Computed values

According to DFT-PBEsol, silicon on the boron site in c-BN (q = +1) has a nearest-neighbor Si–N distance (4 N atoms) of 1.69 angstrom and a Si–N bond-stretching force constant (4 nearest N neighbours) of 24.2 eV/Å².